DFT results

At the transition-state theory on ωB97M-V//r2SCAN+rVV10 level, tetrakis(dimethylamido)hafnium adsorbed on a full inhibitor layer of phenylphosphonic acid (bound by PhPO3H2 + OH* → PC6H5O3* + H* + H2O; 3.3 per nm²), less one molecule per cell, on amorphous HfO₂ with 6.7 OH per 100 Å² of surface (lateral cell area: 1.19 nm²) (remark: not checked against measurements; one patch of a glass that a learned potential made; with estimated vibrations) shows a Arrhenius activation energy of molecular desorption (250 °C) of 0.95 eV, a log10 of the rate constant of molecular desorption in s⁻¹ (150 °C) of 7.8, a log10 of the rate constant of molecular desorption in s⁻¹ (250 °C) of 10.0 and a log10 of the rate constant of molecular desorption in s⁻¹ (350 °C) of 11.4.

According to transition-state theory on optB88-vdW//r2SCAN+rVV10, bis(ethylcyclopentadienyl)ruthenium adsorbed on a full inhibitor layer of diethyl disulfide (bound by Et2S2 → 2 C2H5S*; 2.8 per nm²) on bare TiN(100) slab (lateral cell area: 1.78 nm²) (remark: not checked against measurements; its electronic state is in doubt; with estimated vibrations) has a Arrhenius activation energy of molecular desorption (250 °C) of 0.72 eV, a log10 of the rate constant of molecular desorption in s⁻¹ (150 °C) of 9.7, a log10 of the rate constant of molecular desorption in s⁻¹ (250 °C) of 11.3 and a log10 of the rate constant of molecular desorption in s⁻¹ (350 °C) of 12.4.

At the transition-state theory on optB88-vdW//r2SCAN+rVV10 level, HfCl4 adsorbed on a full inhibitor layer of imidazole (bound by imidazole → C3H3N2* + ½ H2; 6.1 per nm²), less one molecule per cell, on clean W(110) (lateral cell area: 1.48 nm²) (remark: not checked against measurements; the inhibitors move aside, over an unknown barrier; with estimated vibrations) shows a Arrhenius activation energy of molecular desorption (250 °C) of 1.21 eV, a log10 of the rate constant of molecular desorption in s⁻¹ (150 °C) of 3.8, a log10 of the rate constant of molecular desorption in s⁻¹ (250 °C) of 6.6 and a log10 of the rate constant of molecular desorption in s⁻¹ (350 °C) of 8.5.

According to transition-state theory on rev-vdW-DF2//r2SCAN+rVV10, RuO4 adsorbed on a full inhibitor layer of (dimethylamino)dimethyl(octyl)silane (bound by SiMe2(nOct)(NMe2) → SiC12H28N* + ½ H2; 1.9 per nm²), less one molecule per cell, on clean Ru(0001) (lateral cell area: 1.57 nm²) (remark: not checked against measurements; the reference layer relaxed to a lower form; with estimated vibrations) has a Arrhenius activation energy of molecular desorption (250 °C) of 3.63 eV, a log10 of the rate constant of molecular desorption in s⁻¹ (150 °C) of -25.5, a log10 of the rate constant of molecular desorption in s⁻¹ (250 °C) of -17.2 and a log10 of the rate constant of molecular desorption in s⁻¹ (350 °C) of -11.6.